Na2AgAs (space group Cmcm), holes by r2SCAN + spin-orbit coupling (remark: The undoped crystal's own electrons and holes change the coefficient by 10 μV/K or more up to 10¹⁸ per cm³ at 900 K, and the second set's often at heavier doping and lower temperature too. Those values hang on the gap, and on giving electrons and holes the same relaxation time. r2SCAN usually makes a gap too narrow. HSE06 gives these bands a gap of 1.22 eV) -> Seebeck coefficient α for a doping density of 1e+18/cm³ at 900 K 528 μV K⁻¹, Seebeck coefficient α for a doping density of 1e+19/cm³ at 900 K 515 μV K⁻¹, Seebeck coefficient α for a doping density of 1e+20/cm³ at 900 K 322 μV K⁻¹, Seebeck coefficient α for a doping density of 1e+21/cm³ at 900 K 146 μV K⁻¹
2H-copper aluminum oxide, p-type carriers by HSE06 + spin-orbit coupling -> Seebeck coefficient α for a doping density of 1e+18/cm³ at 900 K 902 μV K⁻¹, Seebeck coefficient α for a doping density of 1e+19/cm³ at 900 K 704 μV K⁻¹, Seebeck coefficient α for a doping density of 1e+20/cm³ at 900 K 505 μV K⁻¹, Seebeck coefficient α for a doping density of 1e+21/cm³ at 900 K 304 μV K⁻¹